Relaxed structures from a DFT study of Ca on Ga's site next to a vacancy of N in GaN (P63mc)

They can include metastable forms and reference structures, such as a clean host or a free molecule. Learned potentials proposed many of the starting structures, and made any amorphous part.

A periodic cell (CaGa149N149, charge +2), relaxed in r2SCAN:
299
Lattice="15.919 0 0 -7.9595 13.7863 0 0 0 15.5531" pbc="T T T"
Ga 6.444 1.848 0.01
Ga 9.56 1.843 0.003
Ga 7.97 4.602 0.003
Ga 1.558 4.657 0.016
Ga 4.809 4.654 0.009
Ga -3.184 7.342 0.003
Ga 9.551 7.339 0.003
Ga 3.18 7.375 0.008
Ga 6.369 7.351 0.003
Ga -4.747 10.038 0.01
Ga -1.583 10.106 0.003
Ga 1.589 10.111 0
Ga 4.754 10.101 0.007
Ga 7.925 10.051 0.009
Ga -3.16 12.853 0.033
Ga 0.007 12.86 0.003
Ga 6.297 12.864 0.016
Ga 3.566 2.048 0.153
Ga -6.359 12.431 0.153
N -0.003 7.354 1.949
N 3.18 12.868 1.949
N 3.191 1.839 1.975
N 6.363 1.837 1.955
N 9.548 1.84 1.953
N 12.736 1.837 1.953
N -1.591 4.594 1.953
N 1.59 4.603 1.962
N 4.77 4.593 1.953
N 7.956 4.596 1.952
N 11.141 4.596 1.95
N -3.188 7.353 1.953
N 3.183 7.355 1.957
N 6.367 7.353 1.951
N 9.548 7.355 1.952
N -4.777 10.114 1.955
N -1.595 10.11 1.953
N 1.589 10.111 1.952
N 4.773 10.108 1.957
N 7.958 10.115 1.953
N -6.365 12.86 1.975
N -3.183 12.866 1.97
N -0.002 12.869 1.953
N 6.359 12.864 1.962
N 0.021 1.826 2.051
Ga 4.807 0.898 2.642
Ga 7.972 0.916 2.601
Ga 11.147 0.921 2.591
Ga 14.336 0.934 2.599
Ga -0.009 3.661 2.599
Ga 3.167 3.72 2.634
Ga 6.372 3.682 2.602
Ga 9.554 3.678 2.593
Ga 12.736 3.675 2.588
Ga -1.592 6.428 2.591
Ga 1.585 6.446 2.6
Ga 4.772 6.445 2.6
Ga 7.959 6.433 2.596
Ga 11.143 6.43 2.593
Ga -3.176 9.181 2.601
Ga 0.001 9.189 2.593
Ga 3.178 9.194 2.599
Ga 6.355 9.187 2.6
Ga 9.548 9.183 2.602
Ga -4.742 11.93 2.642
Ga -1.575 11.937 2.604
Ga 1.594 11.947 2.593
Ga 4.761 11.947 2.6
Ga 7.913 11.939 2.634
Ga 1.571 0.931 2.655
N 7.958 0.919 4.547
N 11.14 0.919 4.544
N 6.366 3.677 4.547
N 9.549 3.677 4.543
N 12.733 3.677 4.543
N -1.594 6.436 4.544
N 1.591 6.437 4.549
N 4.774 6.434 4.547
N 7.957 6.434 4.545
N 11.14 6.435 4.543
N -3.185 9.191 4.547
N -0.002 9.192 4.544
N 3.181 9.192 4.547
N 6.366 9.191 4.547
N 9.55 9.191 4.547
N 1.589 11.948 4.544
N 4.772 11.946 4.549
N 1.611 0.907 4.585
N 4.778 0.919 4.571
N 14.321 0.915 4.565
N 0 3.683 4.565
N 3.182 3.674 4.567
N -4.775 11.945 4.571
N -1.592 11.948 4.55
N 7.961 11.95 4.567
Ga -0.007 1.841 5.185
Ga 3.189 1.84 5.218
Ga 6.38 1.845 5.195
Ga 9.554 1.841 5.183
Ga 12.729 1.84 5.184
Ga -1.597 4.598 5.183
Ga 1.581 4.605 5.195
Ga 4.782 4.602 5.192
Ga 7.963 4.597 5.186
Ga 11.143 4.595 5.181
Ga -3.185 7.348 5.183
Ga 9.551 7.348 5.186
Ga -0.004 7.355 5.184
Ga 3.181 7.356 5.187
Ga 6.368 7.352 5.187
Ga -4.776 10.095 5.195
Ga -1.59 10.106 5.189
Ga 1.589 10.111 5.185
Ga 4.771 10.109 5.187
Ga 7.957 10.1 5.192
Ga -6.367 12.861 5.218
Ga -3.174 12.861 5.203
Ga 0.004 12.867 5.189
Ga 3.179 12.869 5.184
Ga 6.353 12.871 5.195
N 6.371 1.841 7.143
N 9.549 1.84 7.135
N 12.73 1.84 7.138
N -1.597 4.598 7.138
N 1.591 4.601 7.145
N 4.78 4.599 7.14
N 7.958 4.596 7.137
N 11.139 4.597 7.133
N -3.187 7.353 7.135
N -0.003 7.355 7.135
N 3.184 7.354 7.138
N 6.367 7.352 7.138
N 9.549 7.352 7.137
N -4.777 10.104 7.143
N -1.594 10.109 7.14
N 1.589 10.111 7.137
N 4.774 10.108 7.138
N 7.958 10.104 7.14
N -3.18 12.865 7.148
N -0.001 12.868 7.14
N 3.18 12.867 7.135
N 6.362 12.864 7.145
N 0.002 1.836 7.156
N 3.183 1.837 7.173
N -6.368 12.867 7.173
Ga 1.585 0.922 7.792
Ga 4.792 0.915 7.772
Ga 7.966 0.919 7.776
Ga 11.138 0.918 7.771
Ga 14.314 0.919 7.766
Ga -0.007 3.687 7.766
Ga 3.186 3.695 7.768
Ga 6.372 3.681 7.778
Ga 9.551 3.678 7.773
Ga 12.728 3.68 7.769
Ga -1.594 6.438 7.771
Ga 1.589 6.444 7.773
Ga 4.775 6.44 7.775
Ga 7.959 6.433 7.775
Ga 11.142 6.432 7.773
Ga -3.181 9.185 7.776
Ga 0 9.191 7.776
Ga 3.18 9.192 7.774
Ga 6.361 9.188 7.775
Ga 9.549 9.184 7.778
Ga -4.765 11.935 7.772
Ga -1.583 11.943 7.779
Ga 1.592 11.947 7.776
Ga 4.764 11.945 7.773
Ga 7.944 11.936 7.768
N 4.795 0.912 9.729
N 7.962 0.917 9.73
N 11.135 0.916 9.722
N 14.31 0.916 9.728
N -0.006 3.692 9.728
N 3.189 3.697 9.723
N 6.367 3.678 9.733
N 9.549 3.677 9.727
N 12.729 3.679 9.72
N -1.594 6.442 9.722
N 1.589 6.442 9.725
N 4.774 6.439 9.729
N 7.958 6.434 9.729
N 11.141 6.434 9.727
N -3.182 9.189 9.73
N -0.001 9.192 9.729
N 3.18 9.193 9.726
N 6.362 9.189 9.729
N 9.549 9.189 9.733
N -4.761 11.934 9.729
N -1.59 11.946 9.733
N 1.59 11.947 9.729
N 4.767 11.946 9.725
N 7.944 11.932 9.723
N 1.587 0.921 9.814
Ga -0.064 1.875 10.329
Ga 3.24 1.874 10.296
Ga -6.371 12.799 10.296
Ga 6.387 1.844 10.365
Ga 9.552 1.841 10.364
Ga 12.71 1.846 10.357
Ga -1.612 4.612 10.357
Ga 1.591 4.614 10.355
Ga 4.787 4.611 10.365
Ga 7.964 4.598 10.366
Ga 11.139 4.597 10.366
Ga -3.186 7.35 10.364
Ga 9.551 7.347 10.366
Ga -0.005 7.357 10.367
Ga 3.181 7.359 10.363
Ga 6.367 7.352 10.363
Ga -4.771 10.089 10.365
Ga -1.589 10.106 10.367
Ga 1.59 10.111 10.366
Ga 4.768 10.108 10.363
Ga 7.951 10.091 10.365
Ga -3.172 12.86 10.364
Ga 0.004 12.866 10.367
Ga 3.177 12.868 10.367
Ga 6.351 12.858 10.355
N 6.369 1.841 12.324
N 9.547 1.842 12.317
N 12.716 1.847 12.301
N 3.214 1.855 12.31
N -1.609 4.606 12.301
N 1.603 4.608 12.303
N 4.777 4.598 12.325
N 7.957 4.597 12.322
N 11.138 4.598 12.319
N -3.19 7.354 12.317
N -0.004 7.353 12.32
N 3.184 7.357 12.316
N 6.368 7.352 12.319
N 9.549 7.353 12.322
N -4.778 10.107 12.324
N -1.594 10.112 12.322
N 1.589 10.111 12.319
N 4.771 10.106 12.316
N 7.958 10.107 12.325
N -6.367 12.832 12.31
N -3.186 12.868 12.327
N -0.003 12.868 12.322
N 3.181 12.87 12.32
N 6.362 12.85 12.302
Ga 1.598 0.915 12.388
N -0.024 1.852 12.37
Ga 4.799 0.911 12.941
Ga 3.18 3.705 12.938
Ga 4.773 6.446 12.949
Ga 6.355 9.187 12.949
Ga -4.758 11.931 12.941
Ga 7.932 11.937 12.938
Ga 7.97 0.917 12.952
Ga 11.134 0.922 12.964
Ga 14.254 0.888 12.963
Ga 6.373 3.682 12.956
Ga 9.552 3.678 12.959
Ga 12.73 3.679 12.96
Ga -0.01 3.755 12.963
Ga -1.599 6.439 12.963
Ga 7.958 6.434 12.957
Ga 11.142 6.431 12.959
Ga 1.592 6.451 12.959
Ga -3.178 9.182 12.952
Ga 0.001 9.191 12.958
Ga 3.178 9.194 12.957
Ga 9.548 9.182 12.956
Ga -1.582 11.942 12.96
Ga 1.592 11.947 12.958
Ga 4.76 11.938 12.959
N 14.207 0.836 14.864
N 4.794 0.903 14.907
N 7.968 0.911 14.907
N 11.121 0.92 14.913
N 3.164 3.684 14.906
N 6.36 3.677 14.918
N 9.547 3.678 14.912
N 12.735 3.676 14.91
N 0.011 3.821 14.864
N 4.771 6.45 14.906
N 7.954 6.436 14.912
N 11.139 6.436 14.912
N -1.604 6.452 14.913
N 1.607 6.47 14.91
N -3.173 9.187 14.907
N -0.002 9.197 14.911
N 3.177 9.194 14.909
N 6.351 9.186 14.906
N 9.547 9.196 14.918
N -4.754 11.94 14.907
N 1.585 11.946 14.911
N 4.751 11.916 14.91
N -1.597 11.951 14.916
N 7.943 11.96 14.906
Ca 0.273 1.68 15.362
Ga 12.732 1.831 15.549
Ga -1.588 4.601 15.549
Ga -0.008 7.359 15.549
Ga 3.174 12.87 15.549
Ga 11.148 4.592 15.551

A periodic cell (CaGa149N149, charge +1, net moment 1 μB), relaxed in r2SCAN:
299
Lattice="15.919 0 0 -7.9595 13.7863 0 0 0 15.5531" pbc="T T T"
Ga 6.41 1.846 0.009
Ga 9.546 1.843 0.004
Ga 4.788 4.617 0.008
Ga 7.963 4.601 0.002
Ga 11.143 4.595 0
Ga 1.568 4.651 0.008
Ga 9.548 7.347 0.002
Ga -3.191 7.355 0.004
Ga 3.186 7.369 0.007
Ga 6.369 7.352 0.002
Ga -4.762 10.069 0.009
Ga -1.585 10.105 0.002
Ga 1.591 10.11 0
Ga 4.762 10.099 0.007
Ga 7.947 10.088 0.008
Ga -3.157 12.852 0.016
Ga 0.007 12.863 0.002
Ga 6.307 12.86 0.008
Ga 3.379 1.908 0.064
Ga -6.331 12.662 0.064
N 3.183 1.834 1.961
N 6.364 1.837 1.955
N 9.545 1.841 1.956
N 12.73 1.839 1.956
N -1.595 4.599 1.956
N 1.589 4.602 1.959
N 4.77 4.593 1.954
N 7.955 4.597 1.953
N 11.139 4.598 1.953
N -3.189 7.356 1.956
N -0.003 7.354 1.951
N 3.184 7.355 1.958
N 6.366 7.353 1.953
N 9.548 7.356 1.953
N -4.777 10.113 1.955
N -1.594 10.11 1.953
N 1.591 10.11 1.953
N 4.773 10.108 1.958
N 7.958 10.115 1.954
N -6.364 12.869 1.961
N -3.182 12.866 1.959
N -0.001 12.868 1.953
N 3.181 12.868 1.951
N 6.36 12.865 1.959
N 0.01 1.832 2.092
Ga 4.793 0.907 2.618
Ga 7.965 0.917 2.599
Ga 11.144 0.922 2.593
Ga 14.329 0.931 2.607
Ga -0.009 3.669 2.607
Ga 3.171 3.7 2.61
Ga 6.368 3.68 2.598
Ga 9.551 3.678 2.593
Ga 12.735 3.676 2.591
Ga -1.594 6.432 2.593
Ga 1.587 6.441 2.598
Ga 4.773 6.44 2.597
Ga 7.958 6.434 2.595
Ga 11.141 6.433 2.593
Ga -3.18 9.186 2.599
Ga 0.001 9.189 2.592
Ga 3.18 9.193 2.598
Ga 6.361 9.19 2.597
Ga 9.549 9.188 2.598
Ga -4.757 11.939 2.618
Ga -1.581 11.941 2.599
Ga 1.594 11.948 2.592
Ga 4.767 11.948 2.598
Ga 7.932 11.947 2.61
Ga 1.576 0.928 2.651
N 7.957 0.919 4.547
N 11.139 0.919 4.546
N 6.366 3.677 4.547
N 9.548 3.678 4.545
N 12.733 3.677 4.548
N -1.595 6.437 4.546
N 1.592 6.437 4.549
N 4.775 6.434 4.546
N 7.957 6.434 4.546
N 11.14 6.435 4.545
N -3.185 9.192 4.547
N -0.001 9.192 4.544
N 3.182 9.191 4.548
N 6.367 9.191 4.546
N 9.55 9.192 4.547
N -1.592 11.948 4.548
N 1.59 11.948 4.544
N 4.773 11.946 4.549
N 1.609 0.909 4.588
N 4.777 0.919 4.557
N 14.314 0.913 4.571
N -0.001 3.69 4.571
N 3.181 3.673 4.555
N -4.776 11.947 4.557
N 7.961 11.951 4.555
Ga -0.007 1.842 5.178
Ga 3.189 1.84 5.208
Ga 6.374 1.842 5.189
Ga 9.551 1.84 5.184
Ga 12.729 1.84 5.189
Ga -1.597 4.6 5.189
Ga 1.586 4.602 5.194
Ga 4.777 4.598 5.187
Ga 7.961 4.597 5.185
Ga 11.142 4.596 5.182
Ga -3.186 7.351 5.184
Ga -0.003 7.354 5.184
Ga 3.182 7.355 5.186
Ga 6.367 7.353 5.186
Ga 9.55 7.35 5.185
Ga -4.776 10.102 5.189
Ga -1.591 10.107 5.186
Ga 1.59 10.111 5.185
Ga 4.773 10.109 5.186
Ga 7.957 10.106 5.187
Ga -6.367 12.861 5.208
Ga -3.178 12.864 5.193
Ga 0.003 12.867 5.186
Ga 3.181 12.869 5.184
Ga 6.358 12.869 5.194
N 0 1.838 7.146
N 6.37 1.84 7.14
N 9.55 1.84 7.136
N 12.731 1.839 7.144
N -1.595 4.598 7.144
N 1.593 4.598 7.147
N 4.778 4.597 7.137
N 7.958 4.596 7.138
N 11.139 4.597 7.134
N -3.186 7.353 7.136
N -0.001 7.354 7.136
N 3.184 7.353 7.138
N 6.367 7.353 7.138
N 9.55 7.353 7.138
N -4.776 10.107 7.14
N -1.592 10.109 7.138
N 1.591 10.11 7.137
N 4.775 10.109 7.138
N 7.959 10.106 7.137
N -3.181 12.865 7.142
N 0 12.867 7.138
N 3.181 12.867 7.136
N 6.365 12.865 7.147
N 3.186 1.839 7.161
N -6.367 12.864 7.161
Ga 1.586 0.922 7.78
Ga 4.786 0.916 7.773
Ga 7.964 0.919 7.775
Ga 11.139 0.918 7.774
Ga 14.323 0.921 7.773
Ga -0.004 3.679 7.773
Ga 3.187 3.687 7.772
Ga 6.37 3.679 7.776
Ga 9.551 3.677 7.775
Ga 12.729 3.679 7.773
Ga -1.593 6.437 7.774
Ga 1.59 6.44 7.774
Ga 4.775 6.437 7.775
Ga 7.959 6.434 7.776
Ga 11.142 6.433 7.775
Ga -3.182 9.187 7.775
Ga 0.001 9.19 7.776
Ga 3.182 9.192 7.775
Ga 6.364 9.189 7.775
Ga 9.55 9.187 7.776
Ga -4.768 11.94 7.773
Ga -1.586 11.944 7.776
Ga 1.593 11.947 7.776
Ga 4.769 11.946 7.775
Ga 7.951 11.94 7.772
N 4.788 0.914 9.729
N 7.962 0.917 9.728
N 11.138 0.916 9.725
N 14.324 0.919 9.737
N -0.002 3.678 9.737
N 3.189 3.686 9.727
N 6.368 3.677 9.731
N 9.55 3.677 9.728
N 12.729 3.68 9.722
N -1.592 6.439 9.725
N 1.591 6.439 9.726
N 4.776 6.435 9.729
N 7.958 6.434 9.73
N 11.142 6.434 9.728
N -3.182 9.189 9.728
N 0.001 9.191 9.729
N 3.182 9.191 9.727
N 6.366 9.19 9.729
N 9.55 9.19 9.731
N -4.765 11.939 9.729
N -1.588 11.946 9.73
N 1.592 11.947 9.729
N 4.77 11.946 9.726
N 7.954 11.938 9.727
N 1.59 0.92 9.765
Ga 3.213 1.854 10.317
Ga -6.367 12.834 10.317
Ga 6.381 1.842 10.364
Ga 9.553 1.84 10.366
Ga 12.72 1.845 10.358
Ga -0.025 1.852 10.36
Ga -1.605 4.604 10.358
Ga 1.594 4.607 10.357
Ga 4.783 4.603 10.367
Ga 7.962 4.597 10.367
Ga 11.14 4.597 10.368
Ga 9.551 7.349 10.367
Ga -3.185 7.35 10.366
Ga -0.002 7.354 10.368
Ga 3.183 7.356 10.365
Ga 6.368 7.352 10.366
Ga -4.772 10.096 10.364
Ga -1.589 10.106 10.366
Ga 1.592 10.11 10.367
Ga 4.772 10.108 10.365
Ga 7.956 10.099 10.367
Ga -3.173 12.861 10.362
Ga 0.005 12.866 10.366
Ga 3.181 12.868 10.368
Ga 6.358 12.859 10.357
N 3.216 1.847 12.309
N 6.373 1.841 12.32
N 9.548 1.842 12.318
N 12.718 1.848 12.301
N -1.609 4.605 12.301
N 1.606 4.607 12.302
N 4.777 4.595 12.325
N 7.958 4.597 12.322
N 11.138 4.598 12.321
N -3.189 7.353 12.318
N -0.002 7.351 12.322
N 3.187 7.356 12.317
N 6.368 7.352 12.321
N 9.549 7.353 12.322
N -4.775 10.103 12.32
N -1.592 10.108 12.321
N 1.592 10.11 12.32
N 4.774 10.105 12.317
N 7.96 10.108 12.325
N -6.359 12.834 12.309
N 6.365 12.849 12.302
N -3.179 12.864 12.321
N 0.001 12.867 12.321
N 3.184 12.869 12.322
N -0.004 1.84 12.389
Ga 1.623 0.9 12.648
Ga 4.805 0.909 12.945
Ga 3.181 3.696 12.947
Ga -4.752 11.928 12.945
Ga 7.941 11.941 12.947
Ga 7.968 0.918 12.956
Ga 11.136 0.922 12.965
Ga 14.26 0.888 12.964
Ga -0.007 3.749 12.963
Ga 6.372 3.68 12.959
Ga 9.551 3.678 12.961
Ga 12.731 3.679 12.962
Ga -1.598 6.438 12.965
Ga 1.595 6.446 12.961
Ga 4.774 6.44 12.956
Ga 7.959 6.434 12.959
Ga 11.142 6.433 12.961
Ga -3.179 9.183 12.956
Ga 0.002 9.189 12.96
Ga 3.182 9.191 12.959
Ga 6.361 9.188 12.956
Ga 9.55 9.185 12.959
Ga -1.579 11.94 12.959
Ga 1.595 11.946 12.96
Ga 4.766 11.939 12.961
N 14.172 0.827 14.859
N 4.805 0.901 14.903
N 7.958 0.914 14.91
N 11.107 0.92 14.914
N 3.163 3.665 14.91
N 6.361 3.676 14.916
N 9.544 3.68 14.914
N 12.73 3.679 14.913
N 0.002 3.857 14.859
N 4.773 6.436 14.912
N 7.955 6.436 14.913
N 11.137 6.438 14.914
N -1.611 6.464 14.914
N 1.611 6.472 14.911
N -3.181 9.194 14.91
N 0 9.195 14.912
N 3.181 9.192 14.911
N 6.364 9.192 14.912
N 9.548 9.196 14.916
N -4.745 11.931 14.903
N -1.587 11.945 14.913
N 1.588 11.945 14.912
N 4.751 11.912 14.911
N 7.959 11.972 14.91
Ca 0.206 1.719 15.404
Ga -0.006 7.357 15.549
Ga 3.177 12.87 15.549
Ga 12.717 1.831 15.551
Ga -1.595 4.615 15.551

A periodic cell (CaGa149N149), relaxed in r2SCAN:
299
Lattice="15.919 0 0 -7.9595 13.7863 0 0 0 15.5531" pbc="T T T"
Ga 0 1.843 0.001
Ga 9.548 1.843 0.001
Ga 12.734 1.842 0.001
Ga -1.591 4.598 0
Ga 11.14 4.598 0
Ga -3.185 7.354 0.005
Ga -0.002 7.356 0.004
Ga 3.188 7.362 0.023
Ga 6.361 7.362 0.023
Ga 9.551 7.356 0.004
Ga -4.778 10.109 -0.001
Ga -1.592 10.109 -0.001
Ga 1.591 10.115 0.002
Ga 4.774 10.113 0.001
Ga 7.957 10.115 0.002
Ga -6.367 12.869 0.003
Ga -3.185 12.862 0.001
Ga -0.003 12.869 0.003
Ga 3.183 12.872 0.001
Ga 6.366 12.872 0.001
Ga 4.774 4.611 0.053
N 3.182 1.841 1.95
N 6.366 1.841 1.95
N 1.597 4.596 1.95
N 7.951 4.596 1.95
N -0.001 1.841 1.953
N 9.549 1.841 1.953
N 12.734 1.841 1.953
N -1.592 4.596 1.953
N 4.774 4.579 1.996
N 11.141 4.596 1.953
N -3.185 7.354 1.957
N -0.004 7.353 1.958
N 3.167 7.365 1.985
N 6.381 7.365 1.985
N 9.553 7.353 1.958
N -4.776 10.111 1.953
N -1.594 10.111 1.953
N 1.588 10.116 1.957
N 4.774 10.113 1.96
N 7.961 10.116 1.957
N -6.367 12.87 1.954
N -3.185 12.868 1.953
N -0.003 12.87 1.954
N 3.182 12.872 1.954
N 6.367 12.872 1.954
Ga 1.59 0.92 2.59
Ga 4.774 0.919 2.59
Ga 7.959 0.92 2.59
Ga 11.142 0.922 2.592
Ga 14.326 0.922 2.592
Ga 0.001 3.679 2.588
Ga 3.179 3.674 2.609
Ga 6.369 3.674 2.609
Ga 9.547 3.679 2.588
Ga 12.734 3.678 2.592
Ga -1.594 6.434 2.593
Ga 1.589 6.437 2.602
Ga 4.774 6.442 2.581
Ga 7.96 6.437 2.602
Ga 11.142 6.434 2.593
Ga -3.185 9.192 2.592
Ga -0.001 9.193 2.592
Ga 3.18 9.198 2.604
Ga 6.369 9.198 2.604
Ga 9.55 9.193 2.592
Ga -4.777 11.947 2.592
Ga -1.593 11.947 2.592
Ga 1.591 11.952 2.592
Ga 4.774 11.951 2.591
Ga 7.958 11.952 2.592
N 1.59 0.919 4.544
N 4.774 0.917 4.543
N 7.958 0.919 4.544
N 11.142 0.921 4.545
N 14.326 0.921 4.545
N -0.002 3.676 4.543
N 9.55 3.676 4.543
N 12.734 3.677 4.545
N -1.594 6.433 4.546
N 4.774 6.433 4.549
N 11.143 6.433 4.546
N -3.185 9.191 4.545
N -0.002 9.191 4.545
N 9.551 9.191 4.545
N -4.777 11.947 4.544
N -1.593 11.947 4.544
N 1.591 11.95 4.545
N 7.958 11.95 4.545
N 4.774 11.952 4.544
N 3.181 3.673 4.561
N 6.368 3.673 4.561
N 1.59 6.431 4.558
N 7.959 6.431 4.558
N 3.182 9.193 4.558
N 6.367 9.193 4.558
Ga -0.002 1.839 5.182
Ga 3.182 1.833 5.184
Ga 6.367 1.833 5.184
Ga 9.551 1.839 5.182
Ga 12.734 1.839 5.184
Ga -1.593 4.595 5.183
Ga 1.586 4.594 5.187
Ga 4.774 4.601 5.187
Ga 7.962 4.594 5.187
Ga 11.142 4.595 5.183
Ga -3.185 7.352 5.183
Ga -0.003 7.354 5.184
Ga 3.187 7.351 5.192
Ga 6.361 7.351 5.192
Ga 9.552 7.354 5.184
Ga -4.777 10.108 5.184
Ga -1.593 10.108 5.184
Ga 1.589 10.111 5.184
Ga 4.774 10.116 5.185
Ga 7.96 10.111 5.184
Ga -6.37 12.865 5.182
Ga -3.185 12.863 5.181
Ga -0.001 12.865 5.182
Ga 3.183 12.868 5.184
Ga 6.366 12.868 5.184
N -0.002 1.837 7.136
N 3.183 1.828 7.137
N 6.366 1.828 7.137
N 9.551 1.837 7.136
N 12.734 1.838 7.138
N -1.593 4.594 7.137
N 1.589 4.59 7.139
N 7.96 4.59 7.139
N 11.141 4.594 7.137
N -3.185 7.351 7.136
N -0.004 7.353 7.135
N 9.553 7.353 7.135
N -4.777 10.106 7.137
N -1.593 10.106 7.137
N 1.587 10.11 7.135
N 4.774 10.116 7.133
N 7.961 10.11 7.135
N -6.369 12.863 7.134
N -3.185 12.86 7.134
N -0.001 12.863 7.134
N 3.182 12.868 7.137
N 6.366 12.868 7.137
N 4.774 4.594 7.154
N 3.191 7.346 7.156
N 6.358 7.346 7.156
Ga 1.585 0.912 7.771
Ga 4.774 0.907 7.77
Ga 7.963 0.912 7.771
Ga 11.143 0.918 7.776
Ga 14.325 0.918 7.776
Ga -0.004 3.674 7.778
Ga 3.177 3.666 7.759
Ga 6.372 3.666 7.759
Ga 9.553 3.674 7.778
Ga 12.734 3.676 7.776
Ga -1.594 6.433 7.775
Ga 1.584 6.431 7.77
Ga 4.774 6.427 7.815
Ga 7.964 6.431 7.77
Ga 11.143 6.433 7.775
Ga -3.185 9.188 7.776
Ga 0 9.189 7.778
Ga 3.184 9.198 7.77
Ga 6.365 9.198 7.77
Ga 9.549 9.189 7.778
Ga -4.779 11.943 7.774
Ga -1.592 11.943 7.774
Ga 1.592 11.946 7.775
Ga 4.774 11.95 7.778
Ga 7.956 11.946 7.775
N 1.583 0.91 9.724
N 4.774 0.904 9.724
N 7.965 0.91 9.724
N 11.142 0.921 9.729
N 14.325 0.921 9.729
N 3.171 3.649 9.724
N 6.377 3.649 9.724
N 0.001 3.674 9.733
N 9.548 3.674 9.733
N 12.734 3.677 9.731
N -1.597 6.43 9.726
N 1.575 6.423 9.712
N 7.974 6.423 9.712
N 11.146 6.43 9.726
N -3.185 9.188 9.729
N 0.002 9.188 9.731
N 3.184 9.207 9.711
N 6.364 9.207 9.711
N 9.547 9.188 9.731
N -4.78 11.942 9.727
N -1.591 11.942 9.727
N 1.593 11.95 9.726
N 4.774 11.954 9.731
N 7.956 11.95 9.726
N 4.774 6.403 9.827
Ga 4.774 4.516 10.33
Ga -0.003 1.836 10.368
Ga 3.176 1.806 10.356
Ga 6.372 1.806 10.356
Ga 9.552 1.836 10.368
Ga 12.734 1.839 10.368
Ga -1.593 4.596 10.369
Ga 1.59 4.599 10.363
Ga 7.959 4.599 10.363
Ga 11.142 4.596 10.369
Ga -3.185 7.35 10.369
Ga -0.008 7.35 10.371
Ga 3.133 7.383 10.373
Ga 6.416 7.383 10.373
Ga 9.557 7.35 10.371
Ga -4.779 10.104 10.369
Ga -1.592 10.104 10.369
Ga 1.592 10.114 10.374
Ga 4.774 10.112 10.372
Ga 7.957 10.114 10.374
Ga -6.372 12.859 10.367
Ga -3.185 12.85 10.366
Ga 0.002 12.859 10.367
Ga 3.183 12.868 10.37
Ga 6.366 12.868 10.37
N 0.004 1.843 12.322
N 3.185 1.802 12.308
N 6.363 1.802 12.308
N 9.545 1.843 12.322
N 12.734 1.843 12.321
N -1.584 4.593 12.324
N 1.637 4.601 12.32
N 7.911 4.601 12.32
N 11.133 4.593 12.324
N -3.185 7.351 12.321
N -0.045 7.353 12.321
N 9.594 7.353 12.321
N 3.004 7.465 12.263
N 6.545 7.465 12.263
N -4.774 10.109 12.321
N -1.597 10.109 12.321
N 4.774 10.121 12.324
N 1.568 10.152 12.323
N 7.981 10.152 12.323
N -6.362 12.874 12.32
N -3.185 12.851 12.318
N -0.009 12.874 12.32
N 3.181 12.879 12.323
N 6.368 12.879 12.323
Ca 4.774 6.275 12.848
Ga 3.213 3.616 12.933
Ga 6.335 3.616 12.933
Ga 1.582 0.911 12.965
Ga 4.774 0.887 12.961
Ga 7.967 0.911 12.965
Ga 11.143 0.926 12.962
Ga 14.325 0.926 12.962
Ga 0.013 3.679 12.963
Ga 9.535 3.679 12.963
Ga 12.734 3.676 12.962
Ga -1.607 6.434 12.967
Ga 11.156 6.434 12.967
Ga 1.558 6.469 12.962
Ga 7.99 6.469 12.962
Ga -3.185 9.188 12.96
Ga -0.001 9.194 12.957
Ga 3.159 9.216 12.96
Ga 6.39 9.216 12.96
Ga 9.55 9.194 12.957
Ga -4.779 11.941 12.961
Ga -1.591 11.941 12.961
Ga 1.585 11.966 12.965
Ga 4.774 11.954 12.962
Ga 7.963 11.966 12.965
N 1.594 0.924 14.915
N 4.774 0.915 14.91
N 7.955 0.924 14.915
N 11.14 0.926 14.914
N 14.327 0.926 14.914
N 0.007 3.681 14.912
N 3.201 3.683 14.891
N 6.347 3.683 14.891
N 9.542 3.681 14.912
N 12.734 3.68 14.914
N -1.596 6.434 14.92
N 1.587 6.441 14.918
N 7.961 6.441 14.918
N 11.144 6.434 14.92
N -3.185 9.191 14.915
N -0.001 9.193 14.914
N 3.179 9.202 14.92
N 6.369 9.202 14.92
N 9.549 9.193 14.914
N -4.778 11.949 14.914
N -1.593 11.949 14.914
N 1.588 11.958 14.918
N 4.774 11.956 14.916
N 7.96 11.958 14.918
N 4.774 6.436 15.086
Ga 1.598 4.608 15.544
Ga 7.95 4.608 15.544
Ga 3.187 1.839 15.551
Ga 6.362 1.839 15.551
